According to r²SCAN, BiSbO4 (Cmc21) has a S-wave velocity of the polycrystalline material of 2.418 km/s and a θD from the mean sound velocity of 340.1 K.